We ran B3LYP-D4/C-PCM with 12 explicit outer waters on aqueous [MoO3(H3SiO4)2(H2O)]²⁻ (octahedral, singlet, ligand bound by 2 O, protonated at O ×6; ligand, in any protonation state: silicate) and found that its mean bond length from Mo to the ligand's O is 2.118 Å, its mean bond length from Mo to oxo is 1.760 Å, its mean bond length from Mo to water is 2.492 Å, its number of hydrogen bonds donated to the outer waters is 4 and its number of hydrogen bonds accepted from the outer waters is 8.